| Compound | Symmetry | Case | Theory | Result |
|---|---|---|---|---|
| Mg2La3Au3Sn | Amm2 | gallium replacing magnesium, substitution level 1/8 | BEEF-vdW | electronic density of states near the Fermi level (within about 0.4 eV) 0.667 states/eV per atom |
| Ba6Pt2PdAu | R3 | Mn substituting for Pt (site 1 of 2), 1 in 6 | r2SCAN+rVV10 | electronic density of states near the Fermi level (within about 0.4 eV) 0.647 states/eV per atom; spin polarisation of the electronic states near the Fermi level -3.64 %; total magnetization of the cell 3.937 μ_B; maximum local spin moment 4.375 μ_B |
| Hf2AlN MAX phase | - | neutral hydrogen interstitial, cell size N_atoms = 32 | OFR2 | electronic density of states near the Fermi level (within about 0.4 eV) 0.334 states/eV per atom |
| NbSnPtS6 | P3m1 | neutral interstitial tin, cell size N_atoms = 36 | r2SCAN+rVV10 | electronic density of states near the Fermi level (within about 0.4 eV) 0.226 states/eV per atom |